DFT results

DFT (PBE) predicts that FeBe₈Si₄ (space group C2/m) has an a-axis length of 8.984 Å, a b of 7.824 Å, a length of lattice vector c of 4.284 Å and a lattice angle β of the conventional cell of 118.1 deg.
DFT (PBE) gives NbTaLi₂O₆ (space group R3) (biaxial ε∥ = +2%, (0001) plane) an a-axis length of 5.292 Å, a length of lattice vector c of 13.81 Å, a ρ of 5.706 g cm⁻³, a mean NN distance of 1.958 Å, a distance from tantalum to the closest atom in its first coordination shell of 1.917 Å and a distance from Ta to its farthest first-shell neighbor of 2.120 Å.
DFT (PBE) predicts that BC₂P (space group P222₁) (ε_[100] = -1.2%, uniaxial) has an a-axis length of 4.008 Å, a b of 4.087 Å, a length of lattice vector c of 4.045 Å, a ρ of 3.299 g cm⁻³, a mean NN distance of 1.707 Å and a distance from carbon to the closest atom in its first coordination shell of 1.655 Å.
DFT (PBE) predicts that GeSiO₄ (space group P2₁/c) (ε_[001] = +2%, uniaxial) has an a-axis length of 5.195 Å, a b of 4.333 Å, a length of lattice vector c of 5.271 Å, a ρ of 5.093 g cm⁻³, a mean NN distance of 1.800 Å and a distance from silicon to the closest atom in its first coordination shell of 1.762 Å.
DFT (PBEsol) gives Mg5CdO6 (space group C2/m) (+0.75% biaxial strain in the (001) plane) an a-axis length of 15.99 Å, a b of 3.061 Å, a length of lattice vector c of 5.273 Å, a ρ of 4.508 g cm⁻³, a mean NN distance of 2.119 Å and a distance from cadmium to the closest atom in its first coordination shell of 2.266 Å.
DFT (PBEsol) predicts that BiVNiO₆ (space group Cc) has an a-axis length of 10.37 Å, a b of 9.300 Å, a length of lattice vector c of 5.503 Å, a ρ of 5.595 g cm⁻³, a mean NN distance of 1.812 Å and a lattice angle β of the conventional cell of 111.9 deg.
PBE+D3(BJ) gives In₂SeS (space group P6₃mc) an a-axis length of 3.944 Å, a length of lattice vector c of 16.42 Å, a ρ of 5.113 g cm⁻³ and a mean NN distance of 2.592 Å.
DFT (PBEsol) predicts that Al₅P₃As₂ (space group R3m) (biaxial ε∥ = +4.5%, (0001) plane) has an a-axis length of 4.104 Å, a length of lattice vector c of 47.00 Å, a ρ of 2.744 g cm⁻³, a mean NN distance of 2.409 Å, a distance from phosphorus to the closest atom in its first coordination shell of 2.373 Å and a distance from P to its farthest first-shell neighbor of 2.467 Å.
DFT (PBE) gives PtCuAl4 (space group P4/mmm) (at 4 GPa) an a-axis length of 4.169 Å, a length of lattice vector c of 5.725 Å, a ρ of 6.115 g cm⁻³, a mean NN distance of 2.514 Å, a distance from aluminum to the closest atom in its first coordination shell of 2.507 Å and a distance from Al to its farthest first-shell neighbor of 2.948 Å.
r2SCAN meta-GGA predicts that ZrAl₂SrO₆ (space group R32) has an a-axis length of 5.262 Å, a length of lattice vector c of 12.78 Å, a ρ of 5.343 g cm⁻³ and a mean NN distance of 1.958 Å.
DFT (PBEsol) gives NiPtGe₂ (space group Pmn2₁) an a-axis length of 3.601 Å, a b of 5.505 Å, a length of lattice vector c of 5.959 Å, a ρ of 11.22 g cm⁻³ and a mean NN distance of 2.418 Å.
DFT (PBE) gives HgZnSeTe (space group Pmm2) (biaxial ε∥ = +1.5%, (001) plane) an a-axis length of 4.420 Å, a b of 4.472 Å, a length of lattice vector c of 6.128 Å, a ρ of 6.478 g cm⁻³, a mean NN distance of 2.633 Å and a distance from tellurium to the closest atom in its first coordination shell of 2.679 Å.